optB86b-vdW on r²SCAN geometries gives In impurity in OsAl (space group Pm3̄m) (rich limits set by the pure elements or spontaneous vacancies, ignoring other compounds) (remark: the same calculation in r2SCAN missed its lab check; this route is in doubt) an Os-rich equilibrium activation enthalpy of diffusion via V_Os, with its most stable site as the zero of energy of 4.08 eV, an equilibrium activation energy Q for diffusion via Al vacancies in the Os-rich limit, measured from its lowest-energy site of 6.14 eV, an equilibrium activation energy Q for diffusion via Os vacancies in the Al-rich limit, measured from its lowest-energy site of 3.34 eV and an Al-rich equilibrium activation enthalpy of diffusion via V_Al, with its most stable site as the zero of energy of 8.35 eV.